missing Pd atom in amorphous Pd$_{78}$Cu$_{6}$Si$_{16}$, site average; DFT-r2SCAN (remark: not checked against measurements; a learned potential made the glass; sites were chosen for an easy hop of the host's atom); activation barrier for an adjacent Pd atom to fill the vacancy 0.33 eV